Simulation summary

According to GGA-PBEsol, Li₂Se₂Sr [P3̄m1, trigonal] has a static εr of 9.

According to GGA-PBEsol, NaMg2AlSe4 [I-42m] has a static εr of 7.

According to GGA-PBEsol, GaN₄PZn₂ [Pmn2₁, orthorhombic] has a static εr of 10.

According to GGA-PBEsol, Br₃ClCsH₂Rb [C2, monoclinic] has a static εr of 7.

At the GGA-PBEsol level, SSeTe₂Zn₄ [Cm, monoclinic] (remark: doubtful) shows a static εr of 11.

At the GGA-PBEsol level, Cd₂GaLiS₂Se₂ [Fmm2, orthorhombic] shows a static εr of 9.

According to r²SCAN, AlGaMgO₄ [Cm, monoclinic] has a static εr of 9.

At the GGA-PBEsol level, As₂PSbSi₂Zn₂ [C2, monoclinic] (remark: doubtful) shows a static εr of 15.

According to GGA-PBEsol, Cd₄HgS₄Se₂Zn [Cm, monoclinic] (remark: doubtful) has a static εr of 12.

According to GGA-PBEsol, AsBiRb₆S₈ [P4̄3m, cubic] (remark: doubtful) has a static εr of 9.

According to GGA-PBEsol, Li₃OPS₃ [Cm, monoclinic] has a static εr of 8.

According to GGA-PBEsol, ellisite (AsS₃Tl₃) (remark: doubtful) has a static εr of 25.

At the GGA-PBEsol level, AlNaO₆Sn₂ [R3, rhombohedral] shows a static εr of 11.

At the GGA-PBEsol level, Al₅AsPSb₃ [Cm, monoclinic] (remark: doubtful) shows a static εr of 13.

At the r²SCAN+D3(BJ)-ATM level, Al₃Au₄GaZr₄ [P4̄3m, cubic] (remark: doubtful) shows a static εr of 23.

According to GGA-PBEsol, CdLi₂SiTe₄ [I4̄2m, tetragonal] (remark: doubtful) has a static εr of 10.

According to GGA-PBEsol, Mg₇SeTe₇Zn [Pmm2, orthorhombic] has a static εr of 8.

According to GGA-PBEsol, AlGa2B3N6 [P31m] has a static εr of 10.

According to GGA-PBEsol, Ge₃Se₈Sn [C2, monoclinic] (remark: doubtful) has a static εr of 12.

At the GGA-PBEsol level, K2Rh2Se3S [Cm] (remark: doubtful) shows a static εr of 13.

At the GGA-PBEsol level, AlNaPo₂ [I4/mcm, tetragonal] (remark: doubtful) shows a static εr of 18.

According to GGA-PBEsol, K2HfH2F4 [Amm2] has a static εr of 8.

According to r²SCAN, Cl₆KRbZr [I4̄, tetragonal] has a static εr of 8.

At the GGA-PBEsol level, As₃Mg₄P₅ [P1, triclinic] shows a static εr of 10.

According to GGA-PBEsol, CaHPZn [R3̄m, rhombohedral] has a static εr of 15.

At the GGA-PBEsol level, BaF₆RbRh [F4̄3m, cubic] shows a static εr of 14.

According to GGA-PBEsol, BeCd₂SeTe₂ [Imm2, orthorhombic] (remark: doubtful) has a static εr of 12.

According to GGA-PBEsol, CdMgO₈Si₂Zn₂ [Pm, monoclinic] has a static εr of 14.

According to GGA-PBEsol, AgNa₂O₄P [I4̄2m, tetragonal] has a static εr of 6.

At the GGA-PBEsol level, Na₂O₄RbRe [I4̄, tetragonal] shows a static εr of 8.

According to GGA-PBEsol, AgBGaNaO₄ [I4̄, tetragonal] has a static εr of 9.

At the GGA-PBEsol level, CaB2SiO6 [R-3] shows a static εr of 9.